First-principles data

GGA-PBEsol gives the (001) Cu2HfSSe2 surface (C2/m, No. 12) (13.3 Å thin film) a conduction band minimum below the vacuum level of 4.00 eV.
GGA-PBEsol gives a neutral titanium vacancy (V(Ti)) (next to 4 C and 2 N) in C2Hf3N3Ti2 (Imm2, No. 44) (50-atom host supercell) a mean density of states in a window of roughly ±0.4 eV centred on EF of 0.255 states/eV per atom.
AM05 gives Sc3TiN4 (scandium titanium nitride) (Cmmm, No. 65) a mean density of states in a window of roughly ±0.4 eV centred on EF of 0.191 states/eV per atom.
GGA-PBEsol predicts that a neutral V vacancy (site 2 of 2) in V4Mo3 (R-3m) (28-atom cell) has a mean density of states in a window of roughly ±0.4 eV centred on EF of 0.997 states/eV per atom.
r2SCAN+D3(BJ) gives a neutral iodine vacancy (V(I)) (site 3 of 3) in ordered MgBr0.5I1.5 (Pm, No. 6) (pure-element reservoirs, 24-atom supercell) a defect formation energy of 3.84 eV.
r2SCAN+rVV10 gives the (010) CFSr surface (C2/m, No. 12) (6.1 Å thin film) a conduction band minimum below the vacuum level of 0.80 eV.
r²SCAN predicts that a neutral gallium vacancy (V(Ga)) (5-fold site) in BaGa3Si (barium gallium silicide) (I4mm, No. 107) (pure-element reservoirs, 45-atom supercell) has a defect formation energy of 1.38 eV.
HSE gives a substitutional selenium impurity at the germanium site (Se(Ge)) in β-germanium nitride (on 1 of 18 sublattice sites) a substitution energy of 5.86 eV.
HSE predicts that the (010) ordered Ga0.5Al0.5As0.5Sb0.5 surface (Pmm2, No. 25) (18.8 Å thin film) has a surface energy γ of 0.62 J m-2.
r²SCAN gives a substitutional zinc impurity at the aluminum site (Zn(Al)) in MgCu6Al intermetallic (P-6m2, No. 187) (on 1 of 6 sublattice sites) an a of 5.205 Å, a c-axis lattice parameter of 4.240 Å, an avg. dopant–NN distance (12 neighbors) of 2.604 Å and a volumetric strain based on volume per atom of -0.075 %.
HSE gives the (010) ordered Hg0.4Zn0.6S0.8Se0.2 surface (Cm, No. 8) (3.9 Å thin film) a calculated E_gap of 2.92 eV.
r²SCAN gives the (110) face of MoCo2Al intermetallic (Fm-3m, No. 225) (6.2 Å thin film) a workfunction of 4.70 eV.
HSE03 predicts that a substitutional lithium impurity at the silicon site (Li(Si)) in Ir3Si (iridium silicide) (I4/mcm, No. 140) (on 1 of 8 sublattice sites) has a mean density of states in a window of roughly ±0.4 eV centred on EF of 0.483 states/eV per atom.
HSE gives a substitutional zinc impurity at the aluminum site (Zn(Al)) in Fe4AlSi3 (iron aluminum silicide) (P4/mmm, No. 123) (on 1 of 4 sublattice sites) a mean density of states in a window of roughly ±0.4 eV centred on EF of 0.183 states/eV per atom.
N12-SX gives a 2D sheet of ordered Ga0.5Al0.5Se0.5S0.5 (P3m1, No. 156) (1-layer-thick film) a calculated direct gap Eg,dir of 3.596 eV.
GGA-PBEsol gives V2Pt (Fmmm) (remark: doubtful: it relaxed to a cell whose proportions differ from the given one's by over 8%; without LO-TO splitting) a top zone-centre optical mode of 298 cm-1.